DFT results

Sc3AlO6 in R3 | PBE | mass per unit volume: 3.88 g/cm^3 | energy above the lowest-energy combination of other phases: 69 meV/atom | cohesive energy per atom: 6.79 eV atom⁻¹
cubic Cs2SnBr6 | HSEsol | calculated energy gap: 2.5 eV
WC-type ZrS in P-6m2 | PBE | G-modulus: 87 GPa | Young's modulus: 216 GPa
Li2BaMg2Te4 in C222 | PBEsol | mass per unit volume: 4.12 g/cm^3
manganese tantalum molybdenum oxide Mn2TaMoO6 in R3 | r²SCAN+U | ΔH_f: -2.4 eV atom⁻¹
bismuth vanadium oxide BiVO4 in R3 | PBE | ΔH_f: -1.8 eV atom⁻¹
calcium gallium arsenide Ca5Ga2As6 in Pbam | r²SCAN+rVV10 | total magnetic moment per atom: 0.0 Bohr magnetons per atom
Bi1 Cl1 Hg1 S2 in Pnma | r²SCAN+rVV10 | atomic volume: 24 Å^3/atom